DFT results

formula, symmetry, system, theory, result
TaW₆Co, P4/mmm, -, SevenNet-0 (machine-learned potential), lowest optical phonon frequency at Γ (imaginary shown as negative) 59.15 cm-1
VCrIr₆, P4/mmm, -, LDA, lowest optical phonon frequency at Γ (imaginary shown as negative) 108.5 cm-1
Cu₂CdSiTe₄, Aem2, -, HSE06, lowest optical phonon frequency at Γ (imaginary shown as negative) 33.36 cm-1
Mn₂CuGa, P4/mmm, -, PET-OMat-S (machine-learned potential), lowest optical phonon frequency at Γ (imaginary shown as negative) 148.5 cm-1
Nb₃Ag, Pm3̄n, -, HSE06, lowest optical phonon frequency at Γ (imaginary shown as negative) 78.98 cm-1
NbW₄, I4/m, -, PBEsol, lowest optical phonon frequency at Γ (imaginary shown as negative) 144.4 cm-1
MnPt₆Zn, P4/mmm, -, SevenNet-0 (machine-learned potential), lowest optical phonon frequency at Γ (imaginary shown as negative) 55.59 cm-1
Ta₃W₃Mo₂, Immm, -, EAM (force field), lowest optical phonon frequency at Γ (imaginary shown as negative) 76.04 cm-1
PbHgSeTe, Pmm2, -, PET-OMat-S (machine-learned potential), lowest optical phonon frequency at Γ (imaginary shown as negative) 20.79 cm-1
CsKGe₂As₂, P3m1, -, PBEsol, lowest optical phonon frequency at Γ (imaginary shown as negative) 43.20 cm-1
CsZnBiBr₆, P3̄1c, -, PET-MAD-S 1.6 (machine-learned potential), lowest optical phonon frequency at Γ (imaginary shown as negative) 17.41 cm-1
MnCo8Pt2Pd, Amm2, -, MACE-MPA-0 (machine-learned potential), lowest optical phonon frequency at Γ (imaginary shown as negative) 79.11 cm-1
CoCuBi, F-43m, -, WC, lowest optical phonon frequency at Γ (imaginary shown as negative) 127.6 cm-1
Ge₄SnSe₂Te₃, R3̄m, -, PET-OMat-S (machine-learned potential), lowest optical phonon frequency at Γ (imaginary shown as negative) -88.20 cm-1
Ba₂CdBi₂, Cmc2₁, -, PET-OMat-S (machine-learned potential), lowest optical phonon frequency at Γ (imaginary shown as negative) 36.25 cm-1
GaAsO₃, R3m, -, PBEsol, lowest optical phonon frequency at Γ (imaginary shown as negative) 187.2 cm-1; ⟨ε∞⟩ 4.204; isotropically averaged refractive index n(λ → ∞) 2.050; signed birefringence (nε − nω) -0.064
CaRhO6Br, P312, -, MACE-MPA-0+D3(BJ) (machine-learned potential), lowest optical phonon frequency at Γ (imaginary shown as negative) 53.00 cm-1
gamma-zirconium monohydride, P4₂/mmc, +1.6% biaxial (001) strain at constant perpendicular cell length, LDA, lowest optical phonon frequency at Γ (imaginary shown as negative) 140.2 cm-1
C₈H₉NSe, P1̄, under 1 GPa pressure, rVV10, lowest optical phonon frequency at Γ (imaginary shown as negative) 52.73 cm-1
C₁₅Bi₂O₁₅W₃, P1̄, under 1 GPa pressure, r2SCAN+rVV10, lowest optical phonon frequency at Γ (imaginary shown as negative) 18.28 cm-1
C₁₀H₆O₆, C2/c, under 3 GPa pressure, PET-OMAD-S+D3(BJ) (machine-learned potential), lowest optical phonon frequency at Γ (imaginary shown as negative) 64.28 cm-1
Fe6CoSi7, P4/mmm, -, PBEsol, lowest optical phonon frequency at Γ (imaginary shown as negative) 69.54 cm-1
C46H54Si2, P-1, at 2 GPa, rVV10, lowest optical phonon frequency at Γ (imaginary shown as negative) 27.13 cm-1
Hf₂Mn₃Ni, R3̄m, -, PET-OMat-S (machine-learned potential), lowest optical phonon frequency at Γ (imaginary shown as negative) 117.5 cm-1